Simulation summary

compound & space group & case & functional & remark & result & measured \\
\hline
α-quartz SiO$_2$ & P3$_1$21 & (0001) facet, film 9.2 angstroms in thickness & PBE & - & specific surface energy 2.2 J m-2 & SiO2 (quartz, P3121): mean surface energy 0.78 J/m² (powder) \\
Sc$_4$InN$_5$ & R$\bar{3}$m & - & PBE & - & lattice parameter a 3.225 Å; cell parameter along the c axis 39.21 Å & - \\
ScSb & - & film with its surfaces parallel to the (001) planes, approximately 12 Å thick, with Al on the outermost Sc sites & PBEsol & - & average DOS within approximately ±0.2 eV of the Fermi level 0.425 states/eV per atom & - \\
HfN & P63mc & (11-20) surface, 3.5 Å film & rev-vdW-DF2 & - & specific surface energy 1.1 J m-2 & - \\
ZrTiSi$_2$ & Pmn2$_1$ & (010) facet, film 13.4 angstroms in thickness & PBEsol & - & average DOS within approximately ±0.2 eV of the Fermi level 0.556 states/eV per atom & - \\
anti-K2NiF4-type Ca$_4$Sb$_2$O & - & neutral Li at an interstitial site (Li$_{\mathrm{i}}$), 35-atom simulation cell & mBJ & - & calculated largest gap near E$_F$ 1.341 eV; calculated highest occupied to lowest unoccupied eigenvalue gap 0.000 eV & - \\
SnC & P6$_3$mc & neutral missing C atom (v$_{\mathrm{C}}$) (site 1 of 2), 32-atom simulation cell & PBEsol & - & avg. 1NN radial relaxation around the defect (+ outward, − inward) -0.065 Å; largest atomic shift in the host crystal 0.109 Å & - \\
Mn$_2$IrPt & C2/m & (001) facet, film 4.3 angstroms in thickness & r²SCAN & not the ground state; doubtful: it includes the strain energy of another functional's geometry & specific surface energy 1.3 J m-2 & - \\
Al$_2$In$_2$GaAs$_2$Sb$_3$ & Pm & - & r²SCAN & - & heat of formation -0.3 eV atom⁻¹ & - \\
MnZn$_4$Se$_5$ & R3m & (11$\bar{2}$0) facet, film 4.1 angstroms in thickness & r²SCAN & - & specific surface energy 0.4 J m-2 & - \\
W3MoS8 & Imm2 & Sb substituting for Mo, 1 in 4 & MACE-MPA-0 (machine-learned potential) & doubtful: it includes the strain energy of another functional's geometry & energy of substitution 5.2 eV & - \\
MgZnSSe & P3m1 & neutral Mg vacancy (next to 1 S and 3 Se), 48-atom cell & PBE & - & avg. 1NN radial relaxation around the defect (+ outward, − inward) -0.164 Å; largest atomic shift in the host crystal 0.221 Å & - \\
Pt$_3$Al$_4$ & C2/m & - & r²SCAN & - & calculated band gap 0.0 eV & - \\
sinoite (Si$_2$N$_2$O) & - & (010) facet, film 11.0 angstroms in thickness & r²SCAN+D3(BJ) & doubtful: it includes the strain energy of another functional's geometry & specific surface energy 2.4 J m-2 & - \\
CuAu-I ordered InGaAs$_2$ & - & neutral interstitial Ga (Ga$_{\mathrm{i}}$), 32-atom simulation cell & PBE+D3(BJ) & - & calculated highest occupied to lowest unoccupied eigenvalue gap 0.000 eV & - \\
epsilon-Cu$_3$Sn & Pmmn & (100) facet, film 6.4 angstroms in thickness & PBEsol & - & work function 4.7 eV & - \\